DFT results

Within PBEsol+D3, a 4H-zinc sulfide(101̄0) slab (thickness t = 16.7 Å) is found to have an electron affinity of 3.9 eV. Experimentally, ZnS (cubic, F-43m) has an electron affinity of 3.9 eV (298 K).
Within PBE+D3(BJ), a lithium metagermanate(100) slab [Cmc2₁] (thickness t = 14.5 Å) is found to have an electron affinity of 2.2 eV.
a SnSiGe₂(112̄0) slab [P3m1] (slab thickness 8.2 Å, H-passivated) was studied in PBE, where its electron affinity equals 3.4 eV.
The (100) surface of Ge4Si [C2/m] (17.4 Å film, hydrogen-capped) was studied in PBE, where its electron affinity equals 3.9 eV.
Within PBE+D3(BJ), an ultrathin sheet of Hf₃TiSSe₇ [Cm] (2-layer) is found to have an electron affinity of 5.2 eV.
An ultrathin sheet of 2H-tungsten ditelluride [P6₃/mmc] (3-layer) was studied in LDA, where its electron affinity equals 4.0 eV.
The (010) facet of CdHgZnTe₃ (cadmium mercury zinc telluride) [Imm2] (thickness t = 9.2 Å) was studied in HSE06@PBE, where its electron affinity equals 3.8 eV.
Within HSE06, an ultrathin sheet of Bi₂Sb₄TeSe₈ is found to have an electron affinity of 4.9 eV.
a CSi₃(112̄0) slab [P3m1] (thickness t = 6.8 Å) was studied in PBE, where its electron affinity equals 4.5 eV.
a Na₄TlCl₄Br(112̄0) slab [R3̄m] (thickness t = 6.1 Å) was studied in PBEsol, where its electron affinity equals 2.7 eV.
Within PBE, an indium antimonide(110) slab (thickness t = 7.0 Å) is found to have an electron affinity of 4.3 eV. In the lab, it shows an electron affinity of 4.59 eV (single crystal, (110) face, photoelectric threshold minus gap).
a rutile germanium dioxide(110) slab [P4₂/mnm] (thickness t = 15.7 Å) was studied in r2SCAN+D3(BJ)-ATM, where its electron affinity equals 5.9 eV.
Within r2SCAN, a HZO(110) slab [I4₁/a] (thickness t = 7.1 Å) is found to have an electron affinity of 2.0 eV.
an In₂PAs(112̄0) slab [P3m1] (thickness t = 4.2 Å) was studied in HSE06@PBE, where its electron affinity equals 3.3 eV.
A sheet of Bi3SbTe6 [Cm] (1 layer) was studied in PBE+D3 (remark: doubtful), where its electron affinity equals 4.3 eV.
a wurtzite aluminum phosphide(101̄0) slab (thickness t = 10.0 Å) was studied in r2SCAN, where its electron affinity equals 3.8 eV.